- monoclinic Ta4CN (C2/m), neutral N(i), 36-atom supercell, elemental reference states: hybrid DFT (HSE06) (remark: doubtful: it includes the strain energy of another functional's geometry) ΔE_f -0.93 eV